Calculated properties

Calculations on V5Si3(321) in I4/mcm, No. 140 with DFT (PBEsol) yield a surface energy per unit area of 2.82 J m-2. With DFT (r2SCAN), we obtain for gamma-Ge3N4(210) in Fd-3m, No. 227 a surface energy per unit area of 2.18 J m-2. With r2SCAN+rVV10, we obtain for Hg7In32MoSe24(001) in P1, No. 1 (remark: perhaps lowered by a distortion) a surface energy per unit area of 0.41 J m-2. With DFT (r2SCAN), we obtain for Ca4LaO(BO3)3(001) in Cm, No. 8 a surface energy per unit area of 1.00 J m-2. With DFT (r2SCAN), we obtain for YbMn2Sb2(10-11) in P-3m1, No. 164 a surface energy per unit area of 0.52 J m-2. Calculations on Sc3Se(210) in Pnma, No. 62 with DFT (r2SCAN) yield a surface energy per unit area of 1.21 J m-2. Calculations on BaMg6Si2(103) in P4/mmm, No. 123 with DFT (r2SCAN) yield a surface energy per unit area of 0.77 J m-2. With DFT (r2SCAN), we obtain for stannite Cu2ZnGeS4(112) (remark: may be polar) a surface energy per unit area of 0.59 J m-2. With DFT (r2SCAN), we obtain for the (10-11) surface of Na6PdSi2 in R-3m a surface energy per unit area of 0.38 J m-2. Calculations on Pd4Cu3Sb(312) in P4/mmm, No. 123 with r2SCAN+rVV10 yield a surface energy per unit area of 1.69 J m-2. With DFT (r2SCAN), we obtain for CsNa3Li12Ge4O16(001) in I4/m, No. 87 (another cut) (remark: may be polar) a surface energy per unit area of 1.67 J m-2. Calculations on the (210) surface of cubic perovskite CsCdBr3 in Pm-3m with r2SCAN+rVV10 yield a surface energy per unit area of 0.29 J m-2.